Simulation summary

According to hybrid DFT (HSE06), triclinic La4LiMoO12Re2 (P-1) has a formation energy per atom of -2.63 eV/atom.

At the r2SCAN+U level, triclinic Cu3NiO4 (copper nickel oxide) (P-1) shows a maximum magnetic moment on an individual atom of 1.65 Bohr magnetons, a magnetisation μ0M of 0.00 T and an energy of the lowest non-ferromagnetic order relative to the ferromagnetic state of -52 meV per magnetic atom.

At the DFT (r2SCAN) level, hexagonal Be4AlC2HS (P63mc) shows a V/N of 10.8 Å3/atom.

At the DFT (r2SCAN) level, rhombohedral Ti-Mn-Co compound Ti2Mn3Co (R-3m) shows a maximum magnetic moment on an individual atom of 3.03 Bohr magnetons, a magnetisation μ0M of 1.01 T and a Fermi-level spin polarization magnitude of 30 %.

According to DFT (r2SCAN), Ca2CuZn2N3 (C2/c) (no spin) has a V/N of 14.5 Å3/atom.

At the DFT-PBEsol level, half-Heusler MgCuSb (F-43m) shows a shear modulus G of 41 GPa and a modulus of elasticity of 103 GPa.

At the DFT (r2SCAN) level, tetragonal Ti2O (titanium oxide) (P42/mnm) shows a V/N of 12.2 Å3/atom.

According to PBEsol+DMFT at 600 K with J = 0.2 eV and a fixed double counting, paramagnetic, hexagonal Li5Ni4N4 (lithium nickel nitride) (P-6m2) (j: 0.2, double counting: fixed, bands: pbesol, kelvin: 600) has a DMFT bandgap Eg in the PM phase of 0.0 eV, a DMFT mass enhancement 1/Z of 1.38, a γ per formula unit (DMFT) of 13.7 mJ/(mol K²), a largest long-lived local moment along one axis in paramagnetic DMFT of 0.12 Bohr magnetons and a maximum DMFT instantaneous local moment √⟨m_z²⟩ of 1.10 Bohr magnetons.

According to DFT (r2SCAN), orthorhombic CuGa2VN4 (copper gallium vanadium nitride) (Pmn21) has a ρ_calc of 5.73 g/cm³, an energy relative to competing phases of 152 meV/atom and an energy of cohesion of 4.69 eV/atom.

According to DFT (r2SCAN), tetragonal O4RuSi (I41md) has a net magnetization of 0.00 μ_B/atom.

According to DFT (r2SCAN), monoclinic Li2Y2FeS5 (lithium yttrium iron sulfide) (P21/m) has a maximum magnetic moment on an individual atom of 3.33 Bohr magnetons, a magnetisation μ0M of 0.00 T and an energy of the lowest non-ferromagnetic order relative to the ferromagnetic state of -40 meV per magnetic atom.

According to DFT-PBEsol, cubic Ca-Sn compound CaSn3 (Pm-3m) has a net magnetization of 0.00 μ_B/atom.

At the DFT (r2SCAN) level, GeRu2O6 (Cmmm) shows a maximum magnetic moment on an individual atom of 0.90 Bohr magnetons, a magnetisation μ0M of 0.00 T, a Fermi-level spin polarization magnitude of 0.00 % and an energy of the lowest non-ferromagnetic order relative to the ferromagnetic state of -46 meV per magnetic atom.

At the r2SCAN+U+rVV10 level, monoclinic MgSn2O5 (magnesium tin oxide) (Cc) (no spin) shows a calculated direct band gap of 2.82 eV.

At the r2SCAN+rVV10 level, cubic AgGa6As9 (silver gallium arsenide) (F-43m) shows a ρ_calc of 5.37 g/cm³, an energy relative to competing phases of 133 meV/atom, an energy of cohesion of 3.25 eV/atom and a density of states at the Fermi energy of 0.30 per eV per atom.

According to r2SCAN+rVV10, triclinic TiVMoSe5 (titanium vanadium molybdenum selenide) (P-1) has a V/N of 20.3 Å3/atom.

At the r2SCAN+rVV10 level, Pb2S (P-3) shows a net magnetization of 0.00 μ_B/atom.

According to G0W0 with spin-orbit coupling, Bi2ZnTiO6 (P3) has a calculated bandgap energy of 4.36 eV.

At the DFT (r2SCAN) level, orthorhombic Tb-Mo-Fe compound TbMoFe11 (Imm2) shows a shear modulus G of 77 GPa and a modulus of elasticity of 197 GPa.

At the DFT (r2SCAN) level, rhombohedral CMgN4W3 (R3m) shows a formation energy per atom of -0.64 eV/atom.

According to r2SCAN+U, monoclinic FePdF4 (iron palladium fluoride) (C2/m) has a net magnetization of 0.00 μ_B/atom.

At the r2SCAN+U level, tetragonal NiTaO4 (nickel tantalum oxide) (I41md) shows a shear modulus G of 91 GPa and a modulus of elasticity of 235 GPa.

At the DFT (r2SCAN) level, Ti3OsIr (P4/mmm) shows a calculated bandgap energy of 0.00 eV.

According to DFT (r2SCAN), tetragonal Ti5Fe3C (titanium iron carbide) (P4/mmm) has a shear modulus G of 91 GPa and a modulus of elasticity of 222 GPa.